cadmium metaniobate (space group C2/m) ((001) biaxial strain, ε = -3.6%) was studied in r²SCAN, where its average volume per atom equals 13.0 Å³ per atom.